surface reaction CH3OH_ads → CH3_ads + OH_ads on Ir(111) with an O precoverage of 9.7 × 10¹⁴ atoms/cm², periodic surface cell of 1.03 square nanometres
functional: harmonic transition-state theory on RPBE//rev-vdW-DF2
remark: the layer rearranges into a higher form than its reference, and a lower one may exist; the barrier may be too high, as the path starts above the reactants' lowest state; the search may have missed a lower arrangement of the layer; the reactant is unbound in this method, so this means little
log10 of the forward rate constant in s⁻¹ (200 °C): -11.4
log10 of the forward rate constant in s⁻¹ (300 °C): -7.1
log10 of the forward rate constant in s⁻¹ (400 °C): -4.0

InMe3 adsorbed on β-Si3N4(0001) with 6.0 Cl and 6.0 NH per nm², coverage 0.67 per nm², reacted: split into InC2H6Cl (with Cl from the surface, unbound) and CH3 (on Si), 1 In-C bond opened
functional: ωB97M-V//r2SCAN+rVV10
remark: not checked against measurements; other products may be lower
reactive adsorption energy from the gas (negative if exothermic): -1.30 eV

orthorhombic PbZrO3 in #55, Se-for-O substitution, site 4f, 2 × Zr at ⟨d⟩ = 2.05 Å, elemental phases as atomic reservoirs
functional: HSE06
remark: an unsure finite-size correction; a lower state may be missing; not checked against measurements
formation energy with Fermi level at valence band top (charge +6): -3.08 eV

bare α-quartz SiO2(0001), closed by siloxane bridges, etch step (*O)2SiF2 + HF(g) + NH3(g) → (*O)SiF3 + *OH + NH3(g) (HF breaking the Si-O back bond, with NH3 as the proton's relay; once the site has reacted with 2 HF), 1.44 nm² cell
functional: r2SCAN+rVV10
remark: this method missed its lab check on barriers; a barrierless path may exist; a higher saddle may lie on the way; the saddle covers only a later part of the step
activation barrier (from the start of the path): 0.32 eV
transition-state energy (relative to the separated reactants): -1.16 eV

aqueous [TeO2(OH)(H2O)]⁻ ⇌ [TeO3]²⁻ + H2O + H⁺
functional: PBE0-D3(BJ)/SMD//B3LYP-D4 with 12 explicit outer waters
remark: the same calculation in ωB97M-V/SMD missed its lab check; the method's mean absolute error on like measurements is 2.2 log units
pKa at 25 °C: 8.7

gas-phase abstraction Ti(CH3)2Cp2 + Cl → Ti(CH2)(CH3)Cp2 + HCl
functional: transition-state theory with Eckart tunneling on PW6B95-D3(BJ)//ωB97X-D3(BJ)
remark: not checked against measurements; in ωB97M-V at 300 °C it's limited by collisions, so only an upper bound; overstated, as the saddle lies below the reactants
log10 of the rate constant in cm³ molecule⁻¹ s⁻¹ (100 °C, high-pressure limit): -9.4
log10 of the rate constant in cm³ molecule⁻¹ s⁻¹ (200 °C, high-pressure limit): -9.3
log10 of the rate constant in cm³ molecule⁻¹ s⁻¹ (300 °C, high-pressure limit): -9.3
log10 of the rate constant in cm³ molecule⁻¹ s⁻¹ (400 °C, high-pressure limit): -9.3

gaseous HfCp(NH2)2, name: diamido(cyclopentadienyl)hafnium
functional: CCSD(T)//ωB97X-D3(BJ)
remark: not checked against measurements
vertical ionization energy: 5.80 eV
adiabatic ionization energy: 5.56 eV

SiH3Cl* → SiH2Cl* + H* on Si-terminated RhSi(011) (MnP type, b < a < c) with 8.8 Cl nm⁻² preadsorbed, periodic surface cell of 1.58 square nanometres
functional: rev-vdW-DF2
remark: not checked against measurements; the layer rearranges into a higher form than its reference, and a lower one may exist; an adsorbed state may be short-lived
reaction energy (each species adsorbed separately): -0.84 eV

reactant complex (RC) of the protolysis Ti(CH3O)3F(g) + CH3OH(g) → Ti(CH3O)4(g) + HF(g), 2S+1 = 1
functional: ωB97X-D3(BJ)
entropy at 298 K and 1 bar relative to the separated reactants: -160.5 J/(mol K)
total Hirshfeld charge on the first reactant's atoms: -0.17 e

H/Si(110) (initially one H atop each surface Si) with 7.2 × 10¹⁴ cm⁻² of the H replaced by F, recoil ejection of F from the surface, 7.181 eV F recoil perpendicular to and away from the surface, site 0.03 Å below the outermost atom, 1 F–Si surface bond, cell area 1.25 nm², 0 K, one run
functional: r2SCAN molecular dynamics
rise of the F (at 6.55 fs): 0.54 Å
rise of the F (at 14.22 fs): 1.06 Å
rise of the F (at 23.14 fs): 1.55 Å
rise of the F (at 33.64 fs): 2.01 Å
rise of the F (at 48.64 fs): 2.53 Å
rise of the F (at 66.64 fs): 3.03 Å

extra germanium atom in sp² amorphous BN, charge state q = 0, lowest-energy site per supercell, averaged over supercells
functional: PBEsol on r2SCAN geometries
remark: not checked against measurements; the glass is a bond-switching model; the guest binds to a flaw of the glass in some cells; the glass settled further in some cells
solution energy (against bulk Ge): -0.64 eV
solution energy (against a free Ge atom): -4.79 eV

hafnon (HfSiO4), Si antisite on the Hf site next to a Si antisite on the Hf site, charge +3, spin 3/2, about C1 symmetry, nucleus: O with 1 Si at 1.68 Å and 1 Hf at 2.18 Å, 2.82 Å from the atom with the most spin
functional: HSE06
isotropic ¹⁷O hyperfine coupling a: -17.7 MHz
axial ¹⁷O hyperfine coupling b (A∥ = a + 2b): -41.6 MHz
quadrupole coupling eQVzz/h of ¹⁷O: -13.6 MHz
field-gradient asymmetry η: 0.65
net spin on the atom (in its Voronoi cell): 0.818 electrons
net s spin on the atom (in its PAW sphere): 0.013 electrons

Si2N2O, N primary knock-on atom (PKA), sinoite structure, axes c < b < a, PKA bonded to 3 Si, 200-atom supercell, 0 K, recoil about 3° off [001] and 63° from the nearest bond direction, impact parameter 0.2 Å to the N atom 4.8 Å ahead, single trajectory at 61.6 eV PKA energy
functional: r2SCAN molecular dynamics
kinetic energy of the struck atom (at 25.85 fs): 6.40 eV
kinetic energy of the struck atom (at 39.23 fs): 3.76 eV
kinetic energy of the struck atom (at 57.89 fs): 2.20 eV
kinetic energy of the struck atom (at 87.37 fs): 0.40 eV
kinetic energy of the struck atom (at 129.7 fs): 0.66 eV
kinetic energy of the struck atom (at 195.41 fs): 0.13 eV

clean W(100) surface, one impact of a neutral 25 eV He atom, target at 0 K, bombarded at normal incidence, line of incidence 1.81 and 1.89 Å from two W atoms in the top surface plane, depth zero at the highest host atom, negative on the vacuum side
functional: r2SCAN molecular dynamics
remark: the total energy wasn't well conserved; one trajectory, not a mean
kinetic energy of the slab (at 169.1 fs): 9.06 eV
kinetic energy of the slab (at 214.8 fs): 6.77 eV
kinetic energy of the slab (at 508.8 fs): 4.23 eV

reaction Rh(MeCp)(chd)* → Rh(chd)* + (MeCp)* on Rh(211) precovered with 7.9 NH per nm², 1.78 nm² cell, chd: 1,3-cyclohexadiene
functional: rev-vdW-DF2
remark: getting through the layer probably has a higher barrier
Rh-C distance in the transition state (breaking bond): 2.54 Å
magnitude of the transition state's imaginary frequency (rigid slab): 75 cm-1
net Bader charge on the adsorbate in the transition state: -0.27 e
zero-point correction to the forward barrier: -0.10 eV

alpha-quartz GeO2 in P3121, C migration by the vacancy mechanism, path: the lowest for long-range travel, on O's site, paired with a vacancy of O, charge 0
functional: PBEsol
remark: a rival form or path lies close; the supercell may bias an open shell's anisotropy; not checked against measurements
slope of the migration barrier with tensile biaxial strain in the (001) plane: 10 meV/%
slope of the migration barrier with tensile strain under uniaxial stress along [100] (minimum over orientations): -3 meV/%
slope of the migration barrier with tensile strain under uniaxial stress along [100] (maximum over orientations): 10 meV/%